{"compound": "RbZnAlP2", "space_group": "I-4m2", "method": "r2SCAN meta-GGA", "lattice thermal conductivity anisotropy κ_max/κ_min at room temperature (r2SCAN)": 3.0, "lattice thermal conductivity along the least conductive direction at room temperature (r2SCAN) [W/m·K]": 1.72, "mode-averaged phonon linewidth normalized by frequency at room temperature with the r2SCAN meta-GGA [%]": 1.9, "r2SCAN Boltzmann-transport lattice thermal conductivity κl along the best-conducting direction at room temperature [W/m·K]": 5.23, "r2SCAN BTE mean free path Λ50 at 50% thermal conductivity accumulation at room temperature [nm]": 13.2, "lattice contribution to the thermal conductivity at room temperature (directional average, single isotope per element, r2SCAN + BTE) [W/m·K]": 4.11}